DFT results

## Si(100)-(2×1), with one F on each dimer atom, surface Si atom (bonded to 3 Si, and to N of the adsorbate; 1.4 Å below the adsorbate-free surface's top heavy atom) beside reacted Ti(NMe2)4 (split into C6H18FN3Ti (with F from the slab, with no bond to the surface) and C2H6N (on Si)), coverage 0.85 per nm²
r2SCAN ΔSCF on r2SCAN+rVV10 geometries results
remark: its lab check passed, but had no case like this; other products may be lower
EB(Si 2p3/2) (adsorbate-free surface E_vac = 0, calibrated to one experimental line): 106.09 eV
Si 2p3/2 BE shift from the substrate signal: 0.54 eV
initial-state term of ΔEB(Si 2p3/2) relative to the substrate line: 0.23 eV
final-state component of the Si 2p3/2 CLS (referenced to the substrate line): 0.31 eV